Task: estimate the r²SCAN result for Ge1 Mn1 Pd1 in P-62m.
Answer: states at the Fermi level 0.41 per eV per atom

Q: What does r²SCAN give for Ag2 Al1 Ga1 Sr1 in P4/nmm?
A: The states at the Fermi level is 0.49 per eV per atom.

Task: estimate the r²SCAN result for Ge2 Ho1 Pd2 in I4/mmm.
Answer: states at the Fermi level 0.46 per eV per atom

Task: estimate the r²SCAN result for Cu3 Pt3 S8 in R-3m.
Answer: states at the Fermi level 0.21 per eV per atom

Q: What does r²SCAN give for Ag5 Ga2 Zn2 in P-1?
A: The states at the Fermi level is 0.28 per eV per atom.

Task: estimate the r²SCAN result for As2 Sb2 Ti3 Zr1 in P3m1.
Answer: states at the Fermi level 0.38 per eV per atom

Q: What does r²SCAN give for Ag5 Au1 Mg2 in Pbam?
A: The states at the Fermi level is 0.30 per eV per atom.

Task: estimate the r²SCAN result for Ag1 Ti2 in Cmcm.
Answer: states at the Fermi level 0.83 per eV per atom

Q: What does r²SCAN give for Ca2 Rh2 Sn3 Zn1 in Cm?
A: The states at the Fermi level is 0.43 per eV per atom.

Q: What does r²SCAN give for B4 Ca2 Co1 Ru3 in P-4m2?
A: The states at the Fermi level is 0.34 per eV per atom.

Task: estimate the r²SCAN result for PrCr2B6 in Immm.
Answer: states at the Fermi level 0.33 per eV per atom

Task: estimate the r²SCAN result for In21 Pd10 Pr4 in C2/m.
Answer: states at the Fermi level 0.31 per eV per atom

Q: What does r²SCAN give for ZrNbNi in P21/m?
A: The states at the Fermi level is 0.60 per eV per atom.

Q: What does r²SCAN give for C2 La5 Si2 in Pbam?
A: The states at the Fermi level is 0.16 per eV per atom.

Task: estimate the r²SCAN result for Al5 Ga1 Rh6 in Cmmm.
Answer: states at the Fermi level 0.24 per eV per atom

Q: What does r²SCAN give for Lu1 Ni1 in Pnma?
A: The states at the Fermi level is 0.58 per eV per atom.

Task: estimate the r²SCAN result for In1 La1 Pt2 in P6_3/mmc.
Answer: states at the Fermi level 0.49 per eV per atom

Q: What does r²SCAN give for Ag1 Au1 O4 Pt1 in Imma?
A: The states at the Fermi level is 0.29 per eV per atom.

Q: What does r²SCAN give for Ru3 S8 in R-3?
A: The states at the Fermi level is 0.50 per eV per atom.

Task: estimate the r²SCAN+U result for ScV2O4 in I41/amd.
Answer: states at the Fermi level 0.14 per eV per atom

Q: What does r²SCAN give for Al1 Ca2 Cu2 in Immm?
A: The states at the Fermi level is 0.41 per eV per atom.

Task: estimate the r²SCAN result for Ag1 Ga2 Nb1 in P4/mmm.
Answer: states at the Fermi level 0.23 per eV per atom

Q: What does r²SCAN give for Al5 Co4 Rh1 in P4/mmm?
A: The states at the Fermi level is 0.24 per eV per atom.

Q: What does r²SCAN give for B8 Ca1 Th1 in Cmmm?
A: The states at the Fermi level is 0.16 per eV per atom.

Q: What does r²SCAN give for Co1 Fe2 Ge1 in P4/mmm?
A: The states at the Fermi level is 0.62 per eV per atom.

Task: estimate the r²SCAN result for H3 Pd1 Yb1 in Pm-3m.
Answer: states at the Fermi level 0.26 per eV per atom

Task: estimate the r²SCAN result for cubic double perovskite NaBa2OsO6.
Answer: states at the Fermi level 0.38 per eV per atom

Task: estimate the r²SCAN+rVV10 result for Bi1 Pd2 Te2 in P6_3/mmc.
Answer: states at the Fermi level 0.48 per eV per atom

Task: estimate the r²SCAN+rVV10 result for C1 Se2 Ta2 in R-3m.
Answer: states at the Fermi level 0.18 per eV per atom

Task: estimate the r²SCAN result for SrBiPtO6 in P312.
Answer: states at the Fermi level 0.43 per eV per atom

Q: What does r²SCAN give for Al1 Zn1 in R-3m?
A: The states at the Fermi level is 0.29 per eV per atom.

Task: estimate the r²SCAN result for Ti6VRh5 in Immm.
Answer: states at the Fermi level 0.65 per eV per atom